Simulation summary

Task: estimate the M06-SX result for SnTaMoS6 (tin tantalum molybdenum sulfide) (P3m1, No. 156) (under an applied pressure of 3 GPa).
Answer: calculated bandgap energy 0.0 eV

Task: estimate the HSE06 result for the Mo-Pt compound MoPt4 (I4/mmm, No. 139).
Answer: calculated bandgap energy 0.0 eV

Task: estimate the GFN1-xTB (tight binding) result for skippenite (Bi2Se2Te) (R-3m) (+4.5% biaxial strain in the (11-20) plane).
Answer: E_strained − E_unstrained 15.70 meV atom⁻¹ and average in-plane stress (tensile positive) 1.765 GPa

Q: What does HSE06 give for the Mn-Fe-Pt-Pd compound MnFe3PtPd (Pmm2, No. 25)?
A: The calculated bandgap energy is 0.0 eV.

Q: What does r2SCAN give for Zr2Te (zirconium telluride) (P63/mmc, No. 194) (same cell size and shape as Ti2Te)?
A: The elastic stiffness c33 is 327.1 GPa, the elastic stiffness c44 is 87.98 GPa, the isotropic Poisson ratio (VRH) is 0.376, the longitudinal wave speed cL in a polycrystal is 5.515 km s⁻¹, the transverse acoustic velocity vT in polycrystalline form is 2.463 km s⁻¹ and the Debye temperature ΘD from the average sound velocity is 303.8 K.

Q: What does MACE-MPA-0 (machine-learned potential) give for tetragonal Cr2B ((001) in-plane biaxial strain of +2%)?
A: The E_strained − E_unstrained is 13.80 meV atom⁻¹ and the average in-plane stress (tensile positive) is 11.48 GPa.

Q: What does r2SCAN give for Cu2ZnGeTe4 (Aem2, No. 39)?
A: The mass density is 5.914 g/cm^3, the average distance from each atom to its closest neighbor is 2.578 Å, the a-axis lattice constant is 8.521 Å, the length of lattice vector b is 8.518 Å and the c lattice constant is 12.00 Å.
Experimentally, Cu2ZnGeTe4 (stannite, I-42m) has a density of 6.067 g/cm³ (300 K, X-ray).

Task: estimate the HSE06 result for AgAuZnSiS4 (I-4, No. 82) ((001) in-plane biaxial strain of +2%).
Answer: calculated minimum direct band gap 1.881 eV, E_strained − E_unstrained 3.558 meV atom⁻¹ and average in-plane stress (tensile positive) 1.403 GPa

Q: What does PBEsol give for anatase HfO2 (I41/amd) (remark: doubtful)?
A: The c lattice constant is 10.46 Å.

Q: What does r2SCAN give for Mg2SnSe4 (magnesium tin selenide) (Fd-3m, No. 227) ((001) biaxial strain, ε∥ = +1.6%, ε⊥ = 0)?
A: The average distance from each atom to its closest neighbor is 2.629 Å, the d_min(Se–first shell) is 2.594 Å and the longest center-to-vertex distance in the Se coordination polyhedron is 2.736 Å.

Q: What does PBEsol give for Mg2Zr2NiPdIn2 (P-4m2, No. 115)?
A: The cell volume per atom is 18 Å³ per atom.

Task: estimate the optB88-vdW result for ordered Sc0.75Al0.25N (P21/m, No. 11).
Answer: cell volume per atom 11 Å³ per atom